Calculated properties

YAlC in Cmcm, No. 63 / r2SCAN meta-GGA / ΔHf: -0.56 eV per atom
Ge4C in R3m, No. 160 / optB88-vdW / ΔHf: 0.50 eV per atom
SnHfSi2O8 in Cmmm, No. 65 / DFT-LDA / ΔHf: -2.90 eV per atom
Ag3Au5 in Amm2, No. 38 / PET-OMAD-S (machine-learned potential) / ΔHf: -0.04 eV per atom
GaAlPN in Pmm2, No. 25 / DFT (PBEsol) / ΔHf: -0.50 eV per atom
Cs2SiCl5Br in I4mm, No. 107 / PBEsol+D3 / ΔHf: -1.75 eV per atom
Sc2ZnIn in Fm-3m, No. 225 / SevenNet-0 (machine-learned potential) / ΔHf: -0.43 eV per atom
HfTaTi2N4 in Cmmm, No. 65 / DFT-LDA / ΔHf: -1.99 eV per atom
ScZrNi2 in Amm2 / WC (remark: doubtful: it includes the strain energy of another functional's geometry) / ΔHf: -0.48 eV per atom
Ti2AgAl8 in P4/mmm, No. 123 / HSE06 hybrid DFT (remark: doubtful: it includes the strain energy of another functional's geometry) / ΔHf: -0.23 eV per atom
CdHg2Mn2O5 in R3m, No. 160 / HSE06 hybrid DFT (remark: doubtful: it includes the strain energy of another functional's geometry) / ΔHf: -0.96 eV per atom
Sc2InGaN4 in Cm, No. 8 / PET-OMat-S (machine-learned potential) / ΔHf: -0.87 eV per atom
Sc3ZrCu2 in P4/mmm, No. 123 / r2SCAN meta-GGA / ΔHf: -0.19 eV per atom
RbTlSe in R3m, No. 160 / PET-OMAD-S (machine-learned potential) / ΔHf: -0.69 eV per atom
Mg4NbS3O2 in Cm, No. 8 / MACE-MPA-0 (machine-learned potential) / ΔHf: -1.47 eV per atom
LuSb2O4Cl in P4/mmm, No. 123 / DFT-LDA (remark: doubtful: it includes the strain energy of another functional's geometry) / ΔHf: -2.33 eV per atom
Fr2Li3Br5 in C2/m / SOGGA / ΔHf: -1.69 eV per atom
In5AlGa2N8 in Cm, No. 8 / DFT-LDA (remark: doubtful: it includes the strain energy of another functional's geometry) / ΔHf: -0.65 eV per atom
Hf5ZrO3 in P31m, No. 157 / vdW-DF / ΔHf: -1.81 eV per atom
InAl3AsSb3 in R3m, No. 160 / rMS-RPBEl (remark: doubtful: it includes the strain energy of another functional's geometry) / ΔHf: -0.19 eV per atom
Cu3Au-type NbIr3 / DFT (PBEsol) / ΔHf: -0.63 eV per atom
Na2LiSb in P63/mmc, No. 194 / PET-OMat-S (machine-learned potential) / ΔHf: -0.50 eV per atom
ZnHg2SeTe2 in P3m1, No. 156 / DFT-LDA / ΔHf: -0.20 eV per atom
CaMg2Al2 in I4/mmm / HSE06 hybrid DFT / ΔHf: -0.12 eV per atom
Hg2SnGeP4 in I-4, No. 82 / r2SCAN meta-GGA / ΔHf: -0.01 eV per atom
TiRuNiAl in F-43m, No. 216 / HSE06 hybrid DFT / ΔHf: -0.79 eV per atom
Tl3InP2Sb2 in C2, No. 5 / optB88-vdW (remark: doubtful: it includes the strain energy of another functional's geometry) / ΔHf: 0.15 eV per atom
NaRb2TlI6 in R-3, No. 148 / vdW-DF3-opt1 / ΔHf: -1.25 eV per atom
CaSc2Pt3 in P4/mmm, No. 123 / HSE06 hybrid DFT / ΔHf: -1.25 eV per atom
MgSeO4 in I-4, No. 82 / SevenNet-l3i5+D3(BJ) (machine-learned potential) / ΔHf: -1.37 eV per atom; vs measured: MgSeO4 (phase not stated): formation enthalpy = -968.51 kJ/mol (298 K)
ZrMoTi2Si4 in Pm, No. 6 / PET-OMAD-S (machine-learned potential) / ΔHf: -0.77 eV per atom
LuZnNO in P4/mmm, No. 123 / vdW-DF2 (remark: doubtful: it includes the strain energy of another functional's geometry) / ΔHf: -1.83 eV per atom